Q: What does PET-MAD-S 1.6 (machine-learned potential) give for ordered Cd0.8Zn0.2S (I-4m2, #119) (-1.6% isotropic strain within the (001) plane)?
A: The average volume per atom is 24 Å³ per atom.

Task: estimate the PBEsol result for Ru3CuAl2 (P3m1) (remark: without LO-TO splitting).
Answer: top zone-centre optical mode 363 cm-1

Task: estimate the rev-vdW-DF2 result for WOBr2I2 (P1).
Answer: formation energy from the elements -1.0 eV atom⁻¹

Task: estimate the r²SCAN result for Mg2HgZnS4 (Cm, #8).
Answer: median optical excitation energy 6.603 eV

Task: estimate the mBEEF result for Cr2TiNbN4 (Cm).
Answer: electronic density of states near the Fermi level (within about 0.4 eV) 0.303 states/eV per atom

Task: estimate the PBEsol result for CuNb13O33 (C2/m, #12) (+1.5% isotropic strain within the (100) plane).
Answer: computed minimum direct energy gap 1.116 eV

Task: estimate the r²SCAN+rVV10 result for Ti3WSe3Te5 (P3m1, #156).
Answer: computed energy band gap 0.0 eV

Q: What does SevenNet-0 (machine-learned potential) give for Zr3Pt2Ni (P2_1/m, #11)?
A: The formation energy from the elements is -0.8 eV atom⁻¹.

Q: What does PBEsol give for Na2ScBiSe2S2 (P2/m, #10)?
A: The formation energy from the elements is -1.2 eV atom⁻¹.

Task: estimate the MACE-MPA-0 (machine-learned potential) result for In5GaAl2N2P6 (Cm) (-2% uniaxial strain along [001]).
Answer: average volume per atom 21 Å³ per atom

Task: estimate the PBEsol result for Cs2SiCl5Br (I4mm).
Answer: average volume per atom 30 Å³ per atom

Q: What does PBEsol give for VFe2Pt2 (C2/m, #12) (+1% [010] uniaxial strain) (remark: doubtful)?
A: The computed energy band gap is 0.0 eV.

Q: What does r²SCAN give for NbW4Mo5 (P4/mmm, #123) (uniaxially strained by +2% along [001], zero transverse strain) (remark: doubtful)?
A: The E_strain is 9.703 meV/atom.

Q: What does GW (G0W0 from r²SCAN) give for MgHg4Zn3Te8 (P3m1, #156)?
A: The computed energy band gap is 0.9 eV.

Q: What does PBEsol give for Li2KICl2 (I-42m, #121)?
A: The average volume per atom is 26 Å³ per atom.

Task: estimate the HSE06 result for Li4MnVAs3O12 (P1).
Answer: computed energy band gap 2.5 eV

Q: What does GW (G0W0 from r²SCAN) give for Ag2ZnIn2S5 (Cm)?
A: The computed energy band gap is 1.2 eV.

Task: estimate the WC result for MnCo5Ga4 (P4/mmm, #123).
Answer: electronic density of states near the Fermi level (within about 0.2 eV) 0.583 states/eV per atom, spin polarization near E_F 45.30 % and highest spin magnetic moment among all atomic sites 2.737 Bohr magnetons

Q: What does PBEsol give for KHTeO3 (P-1, #2)?
A: The hole effective mass (harmonic mean over directions) is 2.841 m_e.

Q: What does HSE06+D3 give for sulfur(IV) oxide (SO2) (P2_1, #4) (under 1.5 GPa)?
A: The computed minimum direct energy gap is 4.642 eV.

Task: estimate the PBEsol result for UCd (P4/mmm, #123).
Answer: elastic modulus C12 -11.72 GPa, elastic modulus C13 58.11 GPa, elastic modulus C33 181.9 GPa, elastic modulus C44 79.04 GPa, highest spin magnetic moment among all atomic sites 1.267 Bohr magnetons and Poisson's ratio (Hill) 0.175

Task: estimate the r²SCAN result for Ba2SrMnO6 (Fm-3m).
Answer: D_calc 5.654 g cm⁻³, avg. NN distance r_NN 2.133 Å, lattice constant a 8.448 Å and average distance from the Sr site to its 6 nearest neighbors 2.372 Å

Q: What does r²SCAN give for Au4In3Sn3Sb2 (R3m) (+1% biaxial strain in the (0001) plane, other dimensions held)?
A: The avg. NN distance r_NN is 2.884 Å, the shortest center-to-vertex distance in the In coordination polyhedron is 2.833 Å and the maximum first-shell bond length around indium is 3.447 Å.

Q: What does PET-MAD-S 1.6 (machine-learned potential) give for Pt2PN3 (P2_1, #4)?
A: The minimum optical phonon frequency ω_min at the Γ point (imaginary modes negative) is 136.5 cm-1.

Task: estimate the MACE-MPA-0 (machine-learned potential) result for CaNaAuGeS4 (C2, #5) (-1.5% isotropic strain within the (010) plane).
Answer: average volume per atom 24 Å³ per atom

Q: What does SevenNet-0 (machine-learned potential) give for Cs2BaCd2S4 (C2/m, #12)?
A: The B_0 is 23 GPa.

Task: estimate the LDA result for Mn2AlZn (P4/mmm, #123).
Answer: formation energy from the elements 0.0 eV atom⁻¹

Q: What does r²SCAN give for HfZrTi2N4 (R3m) (at 9 GPa)?
A: The lattice constant a is 3.085 Å, the lattice parameter c is 30.17 Å, the D_calc is 8.440 g cm⁻³, the avg. NN distance r_NN is 2.162 Å, the shortest center-to-vertex distance in the Ti coordination polyhedron is 2.126 Å and the maximum first-shell bond length around titanium is 2.162 Å.

Q: What does HSEsol give for Cs2RuF6 (P-3m1, #164)?
A: The magnetic moment is 0.2 μB per atom.

Q: What does r²SCAN give for Au7Ag2In2 (C2/m, #12) (+0.5% [001] uniaxial strain)?
A: The maximum first-shell bond length around gold is 3.361 Å.

Q: What does PBEsol+DMFT give for Sr2CuMnO3Se (P4/nmm, #129)?
A: The computed energy band gap is 0.3 eV.

Q: What does r²SCAN+rVV10 give for ZrCo5Al2 (R-3m, #166) (remark: doubtful: the run may have ended in a false, metastable or unconverged electronic or spin state)?
A: The magnetic moment is 0.2 μB per atom.